Simulation summary

- Cs2TeN2 in R-3m: HSE calculated energy band gap 2.30 eV